First-principles data

With r2SCAN, we obtain for BaGdF5 [C2/c] (at 300 K) a median free path (heat carriers) of 10 nm, a median speed (heat carriers) of 2.2 km/s and a median lifetime (heat carriers) of 4.2 ps.

With r2SCAN, we obtain for α-Dy2S3 (600 K) a median speed (heat carriers along the best direction) of 1.6 km/s and a median lifetime (heat carriers along the best direction) of 3.2 ps.

With r2SCAN + SOC, we obtain for holes in BiSiSe3 [R-3] (remark: The undoped crystal's own electrons and holes change the coefficient by 10 μV/K or more up to 10¹⁸ per cm³ at 600 K and up to 10¹⁹ at 900 K, and the second set's often at heavier doping and lower temperature too. Those values hang on the gap, and on giving electrons and holes the same relaxation time. r2SCAN usually makes a gap too narrow. HSE06 gives these bands a gap of 0.72 eV) a Seebeck coefficient at 300 K (doping 1e+18 per cm³) of 403 μV/K, a Seebeck coefficient at 300 K (doping 1e+19 per cm³) of 216 μV/K, a Seebeck coefficient at 300 K (doping 1e+20 per cm³) of 83 μV/K and a Seebeck coefficient at 300 K (doping 1e+21 per cm³) of 29 μV/K.

Calculations on CdZn7Se8 [F-43m] with r2SCAN yield a largest longitudinal e of 0.03 C/m², a largest longitudinal d of 0.4 pC/N, a largest shear d of 0.7 pC/N, a size of hydrostatic d of 0.0 pC/N, a largest longitudinal g of 4.6 mV m/N and a largest thickness coupling k2 of 0.0 %.

Calculations on K2Ca(SO4)2·H2O [P21/m, no. 11] with r2SCAN yield a rms displacement at 298 K (O, a) of 0.135 Å, a rms displacement at 298 K (O, b) of 0.134 Å and a rms displacement at 298 K (O, c) of 0.136 Å.

Calculations on Pb3Zr2TiO9 (lead zirconium titanium oxide) [Cm, no. 8] with r2SCAN yield a static dielectric constant of 91.1.

With HSE06 + SOC, we obtain for conduction electrons in gamma-Sr2GeSe4 a highest power factor over relaxation time (300 K) of 2.6 ×10¹⁰ W/(m K² s), a highest power factor over relaxation time (600 K) of 6.9 ×10¹⁰ W/(m K² s) and a highest power factor over relaxation time (900 K) of 11 ×10¹⁰ W/(m K² s).

Calculations on Ag3InP2O8 [C2/m, no. 12] with r2SCAN yield a mean electronic permittivity of 3.62.

Calculations on p-type carriers in ZnBe3O4 (zinc beryllium oxide) [I-42m, no. 121] with HSE06 + SOC yield a Seebeck coefficient at 900 K (doping 1e+18 per cm³) of 849 μV/K, a Seebeck coefficient at 900 K (doping 1e+19 per cm³) of 651 μV/K, a Seebeck coefficient at 900 K (doping 1e+20 per cm³) of 453 μV/K and a Seebeck coefficient at 900 K (doping 1e+21 per cm³) of 265 μV/K.

With r2SCAN + SOC, we obtain for conduction electrons in K3Ta3O12B2 [P-62m, no. 189] a Seebeck coefficient at 300 K (doping 1e+18 per cm³) of -440 μV/K, a Seebeck coefficient at 300 K (doping 1e+19 per cm³) of -248 μV/K, a Seebeck coefficient at 300 K (doping 1e+20 per cm³) of -96 μV/K and a Seebeck coefficient at 300 K (doping 1e+21 per cm³) of -33 μV/K.

With r2SCAN+rVV10, we obtain for K4ZrTe4 (potassium zirconium telluride) [P42/nmc, no. 137] a highest phonon frequency of 246 cm-1, a highest longitudinal phonon frequency at gamma of 246 cm-1, a mean phonon frequency of 99 cm-1, a Debye temperature of the mean phonon frequency of 189 K, a widest phonon gap of 70 cm-1 and a zero point energy of 18.3 meV/atom.

Calculations on p-type carriers in CaTaNbO6 (calcium tantalum niobium oxide) [P-31c, no. 163] with HSE06 + SOC yield a highest power factor over relaxation time (300 K) of 22 ×10¹⁰ W/(m K² s), a highest power factor over relaxation time (600 K) of 32 ×10¹⁰ W/(m K² s) and a highest power factor over relaxation time (900 K) of 33 ×10¹⁰ W/(m K² s).

With r2SCAN and r2SCAN+rVV10, we obtain for chalcopyrite LiGaTe2 [I-42d] (remark: signs depend on the cell's orientation) a Pockels coefficient (r63) of -4.69 pm/V and a Pockels coefficient (r41) of -4.38 pm/V.

With r2SCAN, we obtain for chalcopyrite-type BeSiP2 (300 K) a median free path (heat carriers) of 640 nm, a median speed (heat carriers) of 4.7 km/s and a median lifetime (heat carriers) of 110 ps.

Calculations on V2Se9 (vanadium selenide) [C2/c, no. 15] with r2SCAN+rVV10 yield a rms displacement at 298 K (V, a) of 0.107 Å, a rms displacement at 298 K (V, b) of 0.117 Å, a rms displacement at 298 K (V, c) of 0.118 Å, a rms displacement at 298 K (Se, a) of 0.132 Å, a rms displacement at 298 K (Se, b) of 0.143 Å and a rms displacement at 298 K (Se, c) of 0.141 Å.

Calculations on Ba3TiMoO8 (barium titanium molybdenum oxide) [R3m, no. 160] with r2SCAN yield a largest electrons' part of the Pockels coefficient of 0.63 pm/V.